FeO (space group Immm), start: HSE06 | DFT (HSE06) | band gap of the HSE06 run from which G0W0 starts 2.02 eV